Y₂ScAlO₆ (P6̄m2) by SevenNet-l3i5 (machine-learned potential) => shear modulus (Hill average) 69.90 GPa, Young's modulus (Hill average) 183.2 GPa, elastic constant C11 237.0 GPa, elastic constant C12 121.7 GPa, elastic constant C13 124.3 GPa, elastic constant C33 236.8 GPa
ordered Sn₀.₇₅Ge₀.₂₅O₂ (Pmmm) by DFT (PBE) => hole mass (harmonic mean over directions) 1.610 m_e
R-Nb₂O₅ by DFT (PBEsol) (remark: doubtful) => formation energy -2.74 eV/atom [lab value: Nb2O5 (phase not stated): formation enthalpy = -1910 kJ/mol (298 K)]
ScTaO₄ (I4₁/a), shear strain of +2.25% between the [110] and [001] directions by DFT (r2SCAN) (remark: doubtful: the result may have an error that comes from the set-up or the analysis) => electron effective mass 1.94 m_e